Calculated properties

According to HSE06-D3(BJ)//r2SCAN+rVV10, the etch step (*O)SiF3 + HF(g) + NH3(g) → *OH + NH3(g) + SiF4(g) (HF breaking the last Si-O back bond, with NH3 as the proton's relay; once the site has reacted with 2 HF) on a-SiO₂ surface, OH coverage 4.1 nm⁻² (bonded neighbors of one Si in the initial state: F (1.56 Å), F (1.57 Å), F (1.57 Å), O (1.60 Å), lateral cell area 1.45 nm²) (remark: not checked against measurements; one patch of a glass that a learned potential made; one site of one small amorphous model; the surface is metastable, as it has a lower form) has a co-adsorption energy of both molecules before reaction (negative if bound) of -1.28 eV, a ΔE (separated reactants → separated products) of -0.16 eV, a reaction energy before product desorption, relative to the separated reactants of -1.08 eV and a ΔE_des for both gaseous products of 0.92 eV.